formula  space group  theory  bulk modulus [GPa]
BaAu2SiSe4  I222  PBEsol  33